Computed values

Cd<sub>2</sub>HN in No. 166; LDA; N(E) within ~0.2 eV of E<sub>F</sub>: 0.270 states/eV per atom; ⟨v<sub>F</sub>⟩: 3.342 10⁵ m/s; single-crystal elastic constant C11: 131.1 GPa; single-crystal elastic constant C12: 96.82 GPa; single-crystal elastic constant C13: 55.72 GPa; single-crystal elastic constant C33: 84.56 GPa
Ag<sub>6</sub>IrSc in No. 225, on the lattice of ScIrRh6; PBEsol+SOC (remark: doubtful); N(E) within ~0.2 eV of E<sub>F</sub>: 0.523 states/eV per atom
Al<sub>3</sub>RuSn<sub>2</sub>Y<sub>3</sub> in No. 189; PBEsol; N(E) within ~0.2 eV of E<sub>F</sub>: 0.401 states/eV per atom; VRH shear modulus G: 57.66 GPa; E<sub>Hill</sub>: 141.6 GPa; single-crystal elastic constant C11: 138.7 GPa; single-crystal elastic constant C12: 48.71 GPa; single-crystal elastic constant C13: 60.89 GPa
AlAuNb in No. 187, on the lattice of HfAuAl; PBEsol; N(E) within ~0.2 eV of E<sub>F</sub>: 0.606 states/eV per atom; ⟨v<sub>F</sub>⟩: 2.585 10⁵ m/s; intraband plasma frequency ω<sub>p</sub> (isotropic average): 2.616 eV; Drude ħω_p (ab-plane component): 2.560 eV; c-axis Drude plasma frequency: 2.725 eV; directionally averaged resistivity–mean free path product: 20.01 10⁻¹⁶ Ω m²